DFT results

r2SCAN gives tetragonal Mn-Al compound MnAl2 [P4/nmm] a density ρ of 4.24 g cm⁻³, a cohesive energy (E_coh) of 3.73 eV/atom and a density of states at the Fermi level of 0.317 per eV per atom.